1. Re₅C₂N₂ [P6₃mc], without spin polarization: r2SCAN E_form 0.0 eV atom⁻¹
2. Ni₃Mn₂Mo₃N₈ [Cm]: r2SCAN E_form -0.4 eV atom⁻¹
3. Ni₂₁Ga₇B [R3̄]: r2SCAN E_form -0.3 eV atom⁻¹
4. Hg₂Al₄GeSiAs₈ [C2]: r²SCAN+rVV10 E_form -0.3 eV atom⁻¹